Simulation summary

The reaction [C2H3O2]* + AlMe3 → Me* + [C2H3O2]AlMe2 (AlMe3 = trimethylaluminium) at a full inhibitor layer of acetic acid (bound by AcOH + OH* → C2H3O2* + H2O; 3.4 per nm²) on amorphous SiO2 surface bearing 4.1 OH groups per nm² (1.45 nm² cell, gas at 10 Pa) was studied in transition-state theory on optB88-vdW//r²SCAN+rVV10 (remark: not checked against measurements; from a constrained structure, not a true saddle; one patch of a glass that a learned potential made; the slab has a lower form; with estimated vibrations), where its log10 k_fwd (k_fwd in s⁻¹, adsorbed reactant) at 250 °C equals 1.7.
Within transition-state theory on rev-vdW-DF2//r²SCAN+rVV10, the reaction Si(nPr)Cl3 → SiC3H7* + Cl* + Cl* + Cl* (Si(nPr)Cl3 = trichloro(propyl)silane) on clean Ru(0001) (1.01 nm² cell, gas at 10 Pa) (remark: this method missed its lab check on sticking probabilities; with estimated vibrations) is found to have a log10 k_fwd (k_fwd in s⁻¹, adsorbed reactant) at 250 °C of 7.1.
Within transition-state theory on optB88-vdW//r²SCAN+rVV10, the reaction Hf(NMe2)4 → HfC8H24N4(H)* (in which the surface's O-H bond parts, with what it took from the surface in brackets; Hf(NMe2)4 = tetrakis(dimethylamido)hafnium) at a full inhibitor layer of 1,3-dimethylimidazol-2-ylidene (bound by IMe + H* → C5H9N2*; 0.8 per nm²) on amorphous HfO2 surface bearing 6.7 OH groups per nm² (1.19 nm² cell, gas at 10 Pa) (remark: not checked against measurements; crowded by its periodic images; one patch of a glass that a learned potential made; with estimated vibrations) is found to have a log10 k_fwd (k_fwd in s⁻¹, adsorbed reactant) at 250 °C of 9.6.
The reaction MoF6 → MoF5* + F* (with one of the surface's O pulled off it and onto the Mo in the product's settled form) on amorphous Ta2O5 with 4.7 OH per nm² (1.27 nm² cell, gas at 10 Pa) was studied in transition-state theory on rev-vdW-DF2//r²SCAN+rVV10 (remark: this method missed its lab check on sticking probabilities; includes a surface proton's move; one patch of a glass that a learned potential made; the slab has a lower form; with estimated vibrations), where its log10 k_fwd (k_fwd in s⁻¹, adsorbed reactant) at 250 °C equals 6.8.